First-principles data

crystal, system, functional, remark, spin moment change Δms of the FM slab on coating [μB per molecule]
(0001) face of bare cobalt, "ordered monolayer of the alcohol C4H10O (R-OH → RO* + ½ H2, R = butyl), 5.44 molecules/nm², 2 per cell", optB88-vdW on rev-vdW-DF2 geometries, not checked against measurements; uncertain by about 0.2 μB, 0.0